{"formula": "a-InGaZnO4 cooled at a rate of 3 × 10¹² K/s", "case": "Zn atom (bonded to 4 O; 3.51 Å from the defect) at an O vacancy holding one H (charge -1; as H on metal; the missing O was bonded to 2 In and 1 Zn; nearest metals Zn at 1.4 Å, Ga at 1.5 Å, In at 2.4 Å, Zn at 2.9 Å and Zn at 3.5 Å)", "xc": "r²SCAN", "remark": "not checked against measurements; a learned potential made the glass; metals trap two of the electrons, and in HSE06 such forms are almost never as stable as charge +1; without the cell's charged background, about 0.2 eV higher per unit of positive charge; with the core hole its sign may differ", "Zn 1s BE shift (initial state only) vs. mean Zn BE of the defect-free film [eV]": 0.01, "defect-induced initial-state shift in the Zn 1s binding energy of the same atom [eV]": -0.54}